Calculated properties

Q: What does HSE give for the (2-1-15) face of InSiS3 (P-31m, trigonal) (3 S (out of In2S6) termination above Si, In2S3 (out of In2S6) and Si, from the bulk band edges)?
A: The electron affinity is 4.54 eV.